Calculated properties

Formula, Case, Method, Remark, Quadrupole coupling C_Q of ¹⁷O [MHz]
reduced-density amorphous InGaZnO4 (ρ = 5.53 g cm⁻³), "O atom (bonded to 1 Ga and 3 Zn; 3.49 Å from the defect) at an O vacancy holding one H (charge -1; as H on metal; the missing O was bonded to 1 In, 1 Ga and 1 Zn; nearest metals Zn at 1.8 Å, In at 2.4 Å, Ga at 2.8 Å, In at 2.9 Å and Zn at 3.0 Å)", HSE06 on r²SCAN geometries, "such values missed their lab check; a learned potential made the glass; metals trap two of the electrons, and in HSE06 such forms are almost never as stable as charge +1; includes a lasting rearrangement of the glass", 2.12
amorphous oxide of Ga and Zn in the atomic ratio 1:5, "O atom (bonded to 4 Zn; 2.85 Å from the defect) at interstitial H (charge +1; as a hydroxyl; nearest metals Ga at 2.3 Å, Zn at 2.6 Å, Ga at 2.7 Å, Zn at 2.9 Å and Zn at 3.1 Å)", HSE06 on r²SCAN geometries, "such values missed their lab check; a learned potential made the glass; the sign means little, as η is near 1", 1.85